Computed values

Within optB88-vdW, the (11-20) surface of Al3In2P5 (space group No. 160) (6.0 Å thick film) (remark: doubtful: it includes the strain energy of another functional's geometry) is found to have a surface formation energy of 0.93 J/m2.